First-principles data

compound & symmetry & system & theory & workfunction [eV] & measured \\
\hline
β-FeB & Pnma & (001) surface, 4.0 Å film & PBEsol & 4.87 & FeB (Pnma): work function = 3.6 eV \\
C54 TiSi2 & Fddd & (0 0 1) face, film 4.3 angstroms in thickness & PBE & 3.94 & TiSi2 (Fddd): work function = 3.95 eV \\